zinc sulphide(11-23) (P6_3mc)
functional: r²SCAN+rVV10
remark: perhaps lowered by a distortion
E_surf: 0.87 J/m²

V5SiC2 (I4/mcm), tantalum dissolved at low concentration
functional: DFT (r2SCAN)
solution energy of Ta relative to its pure element: 0.11 eV
dissolution energy of tantalum at saturation: 0.62 eV
lattice volume change per dissolved tantalum atom: 4.8 Å3

sulphotsumoite (Bi3Te2S), sulfur self-interstitial
functional: a hydrogen-like model (on r²SCAN+rVV10's band mass)
remark: a hydrogen-like estimate
HSE06 defect acceptor level above the VBM: 0.00 eV
HSE06 trap depth of the deepest defect level, relative to the nearest band edge: 0.00 eV

Ba5In4Te4S7 (Imm2)
functional: DFT (r2SCAN)
compression modulus: 34 GPa

K3Au5In (Imma)
functional: DFT (r2SCAN)
formation enthalpy: -0.38 eV atom⁻¹

Sc2HfN(105) (Immm)
functional: r²SCAN+rVV10
E_vac − E_F: 3.05 eV

CdGe15Si16S48 (P1)
functional: hybrid DFT (HSE06)
calculated bandgap energy: 2.91 eV

stannite Ag2CdGeSe4 (I-42m), start: HSE06, carriers: electrons
functional: G0W0@HSE06, with spin-orbit coupling where it matters, at 300 K
G0W0 electron density-of-states effective mass: 0.11 m0

YAgBi2 (P4/nmm)
functional: r²SCAN+rVV10
total magnetic moment per atom: 0.00 μ_B/atom

Rb6PdSi2 (R-3m)
functional: DFT (r2SCAN)
cell volume per atom: 40.1 A^3/atom

GdTl3 (Pm-3m)
functional: DFT (r2SCAN)
D_calc: 11.94 g/cm^3
decomposition energy ΔE_d (compound minus competing phases): -20 meV/atom
cohesive energy: 2.87 eV atom⁻¹
density of states at the Fermi energy: 0.52 per eV per atom

γ-dicalcium silicate (Pnma)
functional: DFT (r2SCAN)
formation enthalpy: -3.33 eV atom⁻¹
experiment: formation enthalpy = -539 kcal/mol (γ, single crystal, 298 K)